PbLi2GeSe4 (I-42m, no. 121) / optB86b-vdW / directional harmonic mean hole mass ⟨1/m_h*⟩⁻¹: 0.545 m₀
Hf4C3N, (110)-cut slab, approx. thickness: 11 Å, orientation: {100} (parent cubic basis) / EV93 / average DOS within approximately ±0.2 eV of the Fermi level: 0.155 states/eV per atom
V2MnBaLi2O8 (P-3, no. 147) / PBEsol+DMFT / highest long-lived on-site d-electron moment in the paramagnetic (PM) phase: 4.760 μB / instantaneous d-shell moment (maximum over sites): 4.786 μB
GaIn5P2As4 (P3m1, no. 156), v_As^0 (site 2 of 4), 48 atoms/cell / r²SCAN (remark: doubtful) / total magnetization of the cell: 0.333 μB / maximum site-projected spin moment: 0.030 μB
IrV11 (Immm, no. 71) / GGA-PBEsol / K_0: 218 GPa
wurtzite ZnO (P63mc, no. 186), H_O, on 1 of 24 sublattice sites / HSE / calculated widest DOS gap near the Fermi level E_F: 2.712 eV / calculated highest occupied to lowest unoccupied eigenvalue gap: 0.000 eV [experiment: undoped ZnO (wurtzite, P63mc): band gap 3.2 eV]
MoZr2Ge2(101) slab (P4/mbm, no. 127), 9.9 Å slab / r²SCAN / vacuum work function: 3.75 eV
SnSi5Ge8 (Cm, no. 8) / r²SCAN / electron effective mass: 0.26 m₀